Calculated properties

Compound; Symmetry; Case; Method; Remark; Result
trigonal Al4N3P; P3m1; -; OFR2; -; volume 12.5 Å³ per atom
cubic perovskite BaMoO3; Pm-3m; -; PBEsol; -; volume 12.9 Å³ per atom
monoclinic KGeH3; P2_1/m; -; LDA; -; volume 14.5 Å³ per atom
monoclinic KLaTi2O6; C2/m; -; PBEsol; -; static permittivity 18.0
orthorhombic Pd4Au; Fmmm; -; r2SCAN; -; volume 15.4 Å³ per atom
tetragonal Zn3Ga; I4/mmm; -; PET-OMAD-S (machine-learned potential); without LO-TO splitting; top optical phonon 178 cm⁻¹
hexagonal ordered InTe0.5Se0.5; P-6m2; -; r2SCAN+D3(BJ); -; lowest optical phonon at the zone centre (negative if imaginary) 17.06 cm⁻¹
monoclinic Na2Tl3Br5; C2/m; -; r2SCAN; -; "lowest optical phonon at the zone centre (negative if imaginary) 29.14 cm⁻¹; mean electronic relative permittivity 3.899; long-wavelength refractive index (mean over directions) 1.975"
monoclinic CsHF; C2/m; [100] axis strained uniaxially by +1.5%; r2SCAN; without LO-TO splitting; top optical phonon 4233 cm⁻¹
cubic MgScRh4; F-43m; -; r2SCAN+rVV10; -; density of states within about 0.2 eV of the Fermi level 0.708 states/eV per atom
monoclinic Be2ZnCdSe4; Pc; -; LDA; doubtful: it includes the strain energy of another functional's geometry; energy of formation -0.67 eV per atom
TiCoGe; P63/mmc; -; LDA; without LO-TO splitting; top optical phonon 355 cm⁻¹
hexagonal CrPt5; P-62m; -; optB88-vdW; not the ground state; "density of states within about 0.2 eV of the Fermi level 1.524 states/eV per atom; spin polarisation near the Fermi level 54.10 %; largest spin moment on one atom 2.705 μB"
orthorhombic Be4MgSe4Te; Imm2; -; PET-OMat-S (machine-learned potential); -; energy of formation -0.75 eV per atom
Zr2BiSb; R3m; -2.25% uniaxial strain along [0001], other dimensions held; PBEsol; without LO-TO splitting; top optical phonon 229 cm⁻¹
tetragonal CsMg4P2As; P4/mmm; -; SG4; -; "hole mass (harmonic mean over directions) 1.273 m_e; shear modulus (Hill average) 19.84 GPa; Young's modulus (Hill average) 48.70 GPa; elastic constant C11 83.83 GPa; elastic constant C12 15.07 GPa"
tetragonal Pt2AuIn; P4/mmm; -; HSE06; -; "elastic constant C13 162.4 GPa; elastic constant C33 257.5 GPa; elastic constant C44 86.05 GPa; Poisson's ratio (Hill average) 0.341; longitudinal speed of sound in a polycrystal 3.994 km/s; transverse speed of sound in a polycrystal 1.964 km/s"
WPt2Ni; I4/mmm; -; PET-OMat-S (machine-learned potential); without LO-TO splitting; top optical phonon 193 cm⁻¹
monoclinic InGaAlP3; Cc; -; PBEsol; -; "lowest optical phonon at the zone centre (negative if imaginary) 64.60 cm⁻¹; mean electronic relative permittivity 9.963; long-wavelength refractive index (mean over directions) 3.156"
rhombohedral AgSiP; R3m; -; SOGGA; -; energy of formation -0.01 eV per atom
HfCu3Se3S; R3m; -; r2SCAN; -; "density of states within about 0.4 eV of the Fermi level 0.686 states/eV per atom; highest zone-centre vibration of the computed cell 370.0 cm⁻¹; energy of mixing from HfCu3S4 and HfCu3Se4 in the P-43m structure -3.214 meV/atom"
In3AlPSb3; P3m1; -; PET-MAD-S 1.6 (machine-learned potential); -; volume 31.1 Å³ per atom
monoclinic AlGaP2O8; Cm; using the AlGaV2O8 cell parameters; r2SCAN+D3(BJ); -; "mean electronic relative permittivity 3.541; long-wavelength refractive index (mean over directions) 1.882"
orthorhombic LaYOs2Ge2Si4; Amm2; -; r2SCAN; -; volume 18.4 Å³ per atom